When V on Al's site in amorphous AlN (mean over sites) is calculated with HSE06 (remark: this method missed its lab check in oxides; a learned potential made the glass), the ε_vert(-1→0) − E_VBM is 2.37 eV and the vertical defect level below E_c, charge state -1 to 0 is 1.14 eV. When interstitial Cu in amorphous InGaZnO4 (mean over sites) is calculated with HSE06 (remark: this method missed its lab check; a learned potential made the glass; only 2 of 6 sites gave a value), the ε_vert(+2→+3) − E_VBM is -0.74 eV, the vertical defect level below E_c, charge state +2 to +3 is 3.44 eV, the ε_vert(+2→+1) − E_VBM is 3.11 eV and the vertical defect level below E_c, charge state +2 to +1 is -0.37 eV. When Si-site Sb (Sb_Si) in Hf₁₆.₆₇Si₁₆.₆₇O₆₆.₆₇ glass (at.%) (site-averaged) is calculated with HSE06 (remark: this method missed its lab check; a learned potential made the glass), the ε_vert(+1→0) − E_VBM is 5.09 eV, the vertical defect level below E_c, charge state +1 to 0 is 0.85 eV, the ε_vert(0→+1) − E_VBM is 0.57 eV, the vertical defect level below E_c, charge state 0 to +1 is 5.38 eV, the ε_vert(0→-1) − E_VBM is 3.83 eV and the vertical defect level below E_c, charge state 0 to -1 is 2.11 eV. We ran HSE06 on interstitial Fe (Feᵢ) in Zr₃₃.₃₃O₆₆.₆₇ glass (at.%) (site-averaged) (remark: this method missed its lab check; a learned potential made the glass; only 2 of 6 sites gave a value) and found that its ε_vert(+3→+4) − E_VBM is -0.57 eV and its vertical defect level below E_c, charge state +3 to +4 is 5.76 eV. We ran HSE06 on Hf-site Nb (Nb_Hf) in Hf₃₃.₃₃O₆₆.₆₇ glass (at.%) (site-averaged) (remark: this method missed its lab check; a learned potential made the glass) and found that its ε_vert(-1→0) − E_VBM is 3.43 eV and its vertical defect level below E_c, charge state -1 to 0 is 2.19 eV. We ran HSE06 on Si-site Tl (Tl_Si) in Si₄₂.₈₆N₅₇.₁₄ glass (at.%) (site-averaged) (remark: this method missed its lab check in oxides; a learned potential made the glass; only 3 of 6 sites gave a value; often inside a band) and found that its ε_vert(-1→-2) − E_VBM is 4.52 eV and its vertical defect level below E_c, charge state -1 to -2 is -0.36 eV. We ran HSE06 on interstitial C in amorphous SiO2 (mean over sites) (remark: this method missed its lab check; a learned potential made the glass; HSE06 spreads holes too much in silica; often inside a band) and found that its ε_vert(+1→+2) − E_VBM is -0.59 eV, its vertical defect level below E_c, charge state +1 to +2 is 8.09 eV, its ε_vert(-1→-2) − E_VBM is 8.60 eV and its vertical defect level below E_c, charge state -1 to -2 is -1.11 eV.